First-principles data

When the neutral V_Ta defect (next to 8 Ta) in tetragonal TiTa3 in P4/mmm, No. 123 (calculated in a cell of 32 atoms) is calculated with r²SCAN, the mean radial shift ⟨Δr⟩ of the defect's first neighbours (negative if inward) is -0.201 Å and the largest displacement of a host atom is 0.202 Å. When rhombohedral Pd3NiS8 in R-3m, No. 166 is calculated with r2SCAN+rVV10 (remark: doubtful: it includes the strain energy of another functional's geometry), the heat of formation is -0.32 eV per atom. When tetragonal BaCrS2 in P4/nmm, No. 129 is calculated with DFT-LDA, the largest on-site spin moment is 3.260 Bohr magnetons. When the neutral Mn_Ir defect (13-fold site) in orthorhombic Ti5MnIr6 in Immm, No. 71 (calculated in a cell of 24 atoms) is calculated with BEEF-vdW, the density of states N(E) averaged over approximately EF ± 0.4 eV is 0.671 states/eV per atom, the spin polarization near EF is -8.66 %, the net spin magnetic moment per cell is 2.801 Bohr magnetons and the largest on-site spin moment is 2.102 Bohr magnetons. We ran DFT-LDA on the (010) surface of Zn3SSe2 in Cc (5.9 Å film) and found that its valence band maximum below the vacuum level is 5.98 eV. We ran r2SCAN+D3(BJ)-ATM on the Zr_Al defect (site 2 of 2) in monoclinic CaAl2O4 in P2_1/m, No. 11 (site fraction 1/8) (remark: doubtful: differences from other cells or methods may come from unequal k-meshes, smearings or other settings) and found that its largest on-site spin moment is 0.326 Bohr magnetons. When monoclinic Zn2HfO4 in C2/m, No. 12 is calculated with GGA-PBEsol, the CBM effective mass is 0.34 mₑ. When a (100) film of HfZrCoAs (about 10 Å thick (on the ordered crystal's own axes), with Sb for the outermost As) is calculated with GGA-PBEsol, the average nearest-neighbor distance is 2.544 Å, the thickness t measured between outermost atomic centres is 9.405 Å and the nearest-neighbour distance from a substitution site to the rest of the slab is 2.635 Å. When the N_O defect (next to 2 Ir and 1 W) in orthorhombic IrWO5 in Amm2, No. 38 (site fraction 1/20) is calculated with r²SCAN, the lattice parameter a is 3.760 Å, the lattice parameter b is 3.919 Å, the unit-cell parameter c is 12.35 Å, the mean dopant–neighbour distance over the 3 closest atoms is 1.954 Å and the per-atom volume change ΔV/V0 is -0.002 %. When the (0 0 1) monoclinic KFeCl4 surface in P2_1/c, No. 14 (slab thickness = 9.7 Å) is calculated with DFT-LDA, the net spin moment is 0.83 μB per atom. We ran LAK on the neutral V_Ga defect (site 4 of 6) in triclinic InGa6AlP8 in P1, No. 1 (pure-element reservoirs, 32-atom supercell) (remark: doubtful: it includes the strain energy of another functional's geometry) and found that its defect formation energy is 3.14 eV. When orthorhombic Sc2AsPO8 in Amm2, No. 38 is calculated with GAM, the polycrystalline shear wave velocity is 3.893 km s⁻¹ and the θD from elastic constants is 549.7 K. When the Pb_Al defect (site 1 of 3) in orthorhombic Ca2MgAu3Al4 in C222, No. 21 (site fraction 1/12) is calculated with HSE, the density of states N(E) averaged over approximately EF ± 0.4 eV is 0.422 states/eV per atom. When the (110) surface of CuBi3O6 in P2/m (9.5 Å film) is calculated with HSE, the valence band maximum below the vacuum level is 5.98 eV. We ran SCAN+rVV10 on the Sb_Se defect (site 1 of 2) in rhombohedral SnGe4Se2Te3 in R3m, No. 160 (site fraction 1/8) and found that its calculated E_LUMO − E_HOMO is 0.000 eV. We ran r²SCAN on the (0 1 0) orthorhombic Y2Rh2In surface in Immm, No. 71 (slab thickness = 11.6 Å) and found that its density of states N(E) averaged over approximately EF ± 0.2 eV is 0.634 states/eV per atom. We ran r²SCAN on Hg substituting for Zn in Sc4AgZn2In in R-3m (1 in 8) and found that its lattice parameter a is 4.843 Å, its unit-cell parameter c is 23.72 Å, its mean dopant–neighbour distance over the 14 closest atoms is 3.199 Å and its per-atom volume change ΔV/V0 is 0.871 %. We ran GGA-PBEsol on the Ni_V defect (site 1 of 4) in rhombohedral ZrTiV2N4 in R3m, No. 160 (8.33% Ni-doped) and found that its lattice parameter a is 3.009 Å, its unit-cell parameter c is 58.26 Å and its per-atom volume change ΔV/V0 is 0.601 %. When monoclinic Sc3ZrO6 in P2_1/m, No. 11 is calculated with r2SCAN+D3(BJ), the density of states N(E) averaged over approximately EF ± 0.4 eV is 0.093 states/eV per atom. We ran r²SCAN on rhombohedral Sc3C2 in R-3c, No. 167 and found that its density of states N(E) averaged over approximately EF ± 0.4 eV is 0.630 states/eV per atom. When the (0 0 1) tetragonal CoPd2 surface in I4/mmm, No. 139 (slab thickness = 16.6 Å) is calculated with PBEsol+DMFT, the largest lasting magnetic moment of any d shell in the paramagnetic regime is 1.894 Bohr magnetons and the max. instantaneous d moment is 2.007 Bohr magnetons. We ran GGA-PBEsol on HfZrIr2Sn2 in Pmn21 and found that its density of states N(E) averaged over approximately EF ± 0.4 eV is 0.490 states/eV per atom and its ΔH_mix relative to HfIrSn (Pnma) and ZrIrSn (Pnma) is -0.087 meV atom⁻¹. We ran PET-OMat-S (machine-learned potential) on monoclinic Ba2SbSnP in P2_1/m, No. 11 (remark: doubtful: it relaxed to a cell whose proportions differ from the given one's by over 8%) and found that its lowest zone-centre optic mode frequency (negative when imaginary) is 39.63 cm⁻¹. We ran GGA-PBEsol on the Ir_Co defect in tetragonal Co2NiGa3 in P4/mmm, No. 123 (site fraction 1/8) and found that its density of states N(E) averaged over approximately EF ± 0.4 eV is 0.529 states/eV per atom. We ran PBEsol+SOC on the P_N defect in rhombohedral MnCN2 in R-3m, No. 166 (site fraction 1/16) and found that its net spin magnetic moment per cell is 0.000 Bohr magnetons, its largest on-site spin moment is 4.335 Bohr magnetons and its largest orbital moment magnitude on any atom is 0.002 Bohr magnetons. When a neutral Au-on-Zn antisite in PdAu2Zn2 in R-3m (35-atom cell, from the pure elements) is calculated with GGA-PBEsol, the defect formation energy is 0.78 eV. When trigonal CaScCu2Ge2 in P-3m1, No. 164 is calculated with MS2 (remark: doubtful: it includes the strain energy of another functional's geometry), the heat of formation is -0.57 eV per atom. When the C_O defect in tetragonal LaSnO in P4/nmm, No. 129 (site fraction 1/8) is calculated with r²SCAN, the substitutional energy is 8.16 eV. When monoclinic Mg6TlIn3Ga6 in C2, No. 5 is calculated with MACE-MPA-0 (machine-learned potential), the highest zone-center phonon frequency of the computed cell is 230.6 cm⁻¹ and the ΔH_mix relative to Mg3In2Ga3 (Immm) and Mg3Tl2Ga3 (Immm) is 2.381 meV atom⁻¹. When the Hf_Zr defect (12-fold site) in orthorhombic Zr3Ni4Si4 in Immm, No. 71 (site fraction 1/9) is calculated with PET-OMAD-S (machine-learned potential), the substitutional energy is 0.09 eV. When monoclinic B3AlNAsP2 in Pm, No. 6 is calculated with GFN1-xTB (tight binding), the reciprocal of the direction-averaged inverse hole effective mass is 0.252 mₑ, the G_VRH is 91.00 GPa, the Young's modulus (Voigt–Reuss–Hill average) is 223.9 GPa, the highest zone-center phonon frequency of the computed cell is 765.2 cm⁻¹, the ΔH_mix relative to B3AlNP3 (Amm2) and B3AlNAs3 (Amm2) is 11.04 meV atom⁻¹ and the polycrystalline Poisson's ratio ν (Hill average) is 0.230. We ran r2SCAN+SOC on the In_Sn defect in tetragonal La9ScSn2 in P4/mmm, No. 123 (site fraction 1/4) and found that its substitutional energy is 0.58 eV.